Computed values

An ordered monolayer of the alkene C13H24 (Si-H* + R-CH=CH2 → Si-CH2CH2R*, R = undec-10-enyl) on H–Si(111) (one H on each surface Si) (grafting density 3.13 molecules/nm², 2 per simulation cell) was studied in rev-vdW-DF2 (remark: this kind of calculation missed its lab check; such tilts were far too large), where its average tail tilt angle from the surface normal equals 56.5 °. Within DFT-r2SCAN, a freestanding [21̄1̄0]-oriented nanowire, 0.47 nm in diameter, of Ta₂N (space group P3̄m1) (4-atom Ta₂N₂ repeat unit) (remark: magnetic here, unlike the bulk, perhaps spuriously) is found to have a broadened density of states at the Fermi level (EF in the band gap) of 0.0370 states/(eV atom).